compound & symmetry & method & result \\
\hline
LaVB$_{4}$ & P6/mmm, hexagonal & r2SCAN meta-GGA & quadrupole coupling size (V) 0.894 MHz; highest NQR line (V) 0.192 MHz; field gradient Vzz (B) 0.39 ×10²¹ V/m²; field gradient's asymmetry (B) 0.00; quadrupole coupling size (B) 0.385 MHz; highest NQR line (B) 0.193 MHz \\
CaNiBN & P4/nmm, tetragonal & r2SCAN meta-GGA & quadrupole coupling size (Ni) 16.2 MHz; highest NQR line (Ni) 8.10 MHz; field gradient Vzz (B) -2.18 ×10²¹ V/m²; field gradient's asymmetry (B) 0.00; quadrupole coupling size (B) 2.14 MHz; highest NQR line (B) 1.07 MHz \\
Ba$_{2}$Pd$_{6}$CuP & R-3m, rhombohedral & r2SCAN meta-GGA & quadrupole coupling size (Cu) 35.3 MHz; highest NQR line (Cu) 17.7 MHz; field gradient Vzz (P) -4.33 ×10²¹ V/m²; field gradient's asymmetry (P) 0.00 \\
CsRb$_{3}$Mg$_{2}$Pb$_{2}$ & Pm, monoclinic & r2SCAN meta-GGA & quadrupole coupling size (Mg) 17.7 MHz; highest NQR line (Mg) 5.30 MHz \\
Ba$_{2}$Pd$_{6}$BAs & R-3m, rhombohedral & r2SCAN meta-GGA & quadrupole coupling size (B) 0.351 MHz; highest NQR line (B) 0.175 MHz; field gradient Vzz (As) 0.64 ×10²¹ V/m²; field gradient's asymmetry (As) 0.00; quadrupole coupling size (As) 4.83 MHz; highest NQR line (As) 2.41 MHz \\
C$_{5}$H$_{3}$NOS & P2$_{1}$/c, monoclinic & r2SCAN+rVV10 & quadrupole coupling size (N) 3.23 MHz; highest NQR line (N) 2.79 MHz; field gradient Vzz (S) 17.3 ×10²¹ V/m²; field gradient's asymmetry (S) 0.58; quadrupole coupling size (S) 29.0 MHz; highest NQR line (S) 15.3 MHz \\
tungsten bronze K$_{2}$LaTa$_{5}$O$_{15}$ & - & r2SCAN meta-GGA & quadrupole coupling size (La) 4.99 MHz; highest NQR line (La) 1.07 MHz \\
SrLaFeO4 & I4mm & r2SCAN+U & quadrupole coupling size (La) 64.1 MHz; highest NQR line (La) 13.7 MHz; field gradient Vzz (Fe) 5.74 ×10²¹ V/m²; field gradient's asymmetry (Fe) 0.00 \\
Sc$_{2}$Ru$_{5}$AlB$_{2}$ & P4/mbm, tetragonal & r2SCAN meta-GGA & quadrupole coupling size (Al) 2.84 MHz; highest NQR line (Al) 0.852 MHz; field gradient Vzz (B) 0.19 ×10²¹ V/m²; field gradient's asymmetry (B) 0.54; quadrupole coupling size (B) 0.184 MHz; highest NQR line (B) 0.096 MHz \\
BaMgIn$_{2}$Sn & Imm2, orthorhombic & r2SCAN meta-GGA & quadrupole coupling size (Mg) 4.37 MHz; highest NQR line (Mg) 1.29 MHz; field gradient Vzz (Sn) -16.3 ×10²¹ V/m²; field gradient's asymmetry (Sn) 0.14 \\
Ta$_{2}$Nb$_{2}$Rh & I4/mmm, tetragonal & r2SCAN meta-GGA & quadrupole coupling size (Nb) 33.8 MHz; highest NQR line (Nb) 5.63 MHz; field gradient Vzz (Rh) -11.4 ×10²¹ V/m²; field gradient's asymmetry (Rh) 0.00 \\
Ba$_{2}$CoNi$_{4}$Ge$_{4}$ & C2/m, monoclinic & r2SCAN meta-GGA & quadrupole coupling size (Co) 96.7 MHz; highest NQR line (Co) 20.7 MHz \\
LaGaI$_{4}$ & C2/m, monoclinic & r2SCAN+rVV10 & quadrupole coupling size (Ga) 6.63 MHz; highest NQR line (Ga) 3.34 MHz \\
Cs2(OH)F & P21/m & r2SCAN meta-GGA & quadrupole coupling size (H) 0.338 MHz; highest NQR line (H) 0.255 MHz; field gradient Vzz (F) 0.51 ×10²¹ V/m²; field gradient's asymmetry (F) 0.22 \\
ScZr$_{2}$ZnN & P4/mmm, tetragonal & r2SCAN meta-GGA & quadrupole coupling size (Zr) 71.6 MHz; highest NQR line (Zr) 21.1 MHz; field gradient Vzz (Zn) -0.77 ×10²¹ V/m²; field gradient's asymmetry (Zn) 0.00; quadrupole coupling size (Zn) 2.27 MHz; highest NQR line (Zn) 0.682 MHz \\
RbH$_{2}$SeI & Pmma, orthorhombic & r2SCAN+rVV10 & quadrupole coupling size (I) 71.7 MHz; highest NQR line (I) 20.3 MHz \\